Simulation summary

## RuPdGe [P4/nmm]
WC results
remark: doubtful
largest atomic spin magnetic moment: 0.004 μB